First-principles data

[LDA] MnP-type NiSi (space group Pnma): E_form = -0.61 eV atom⁻¹; vs observed: formation enthalpy -89.6 kJ/mol (298 K)
[r2SCAN+rVV10] LiSrBS₃ (space group No. 62): E_form = -1.46 eV atom⁻¹
[r2SCAN+rVV10] Er₃CuSiS₇ (space group No. 173): E_form = -1.78 eV atom⁻¹
[r2SCANh] Ag16Al15SbSe8S24 (space group P1): E_form = -0.85 eV atom⁻¹
[r²SCAN] WPd₂ (space group No. 71): E_form = -0.04 eV atom⁻¹
[r²SCAN] CsAuSe₂ (space group No. 127): E_form = -0.73 eV atom⁻¹
[r²SCAN] BaNi₂Al₅ (space group No. 71): E_form = -0.48 eV atom⁻¹
[r2SCAN+rVV10] Ca₁₅PbBi₃₂O₆₄ (space group No. 12): E_form = -1.85 eV atom⁻¹
[r2SCAN+rVV10] SrGa2As2 (space group P2/m): E_form = -0.79 eV atom⁻¹
[r²SCAN] MgTa₂N₃ (space group No. 193): E_form = -1.41 eV atom⁻¹
[r²SCAN] LiIrAl₂ (space group No. 225): E_form = -0.78 eV atom⁻¹
[r²SCAN] Hf8F (space group P-3m1), no spin: E_form = -0.45 eV atom⁻¹
[r²SCAN] ordered Ba₀.₀₆₂₅Sr₀.₉₃₇₅Sc₂O₄ (space group No. 42): E_form = -3.61 eV atom⁻¹
[r²SCAN] Ag₇Al₃ (space group No. 12): E_form = -0.03 eV atom⁻¹
[r2SCAN+rVV10] Ruddlesden–Popper Ba₃Sn₂O₇: E_form = -2.64 eV atom⁻¹
[HSE06+D3] Ga₃Sb(NO₂)₄(NO₃)₁₆ (space group No. 82): E_form = -0.36 eV atom⁻¹